HSE06 hybrid DFT run on Al₄GaInAs₆ (No. 8) (remark: doubtful: it includes the strain energy of another functional's geometry) finished: formation energy referenced to the Imm2 phases of InAl₂As₃ and GaAl₂As₃ = 3.368 meV/atom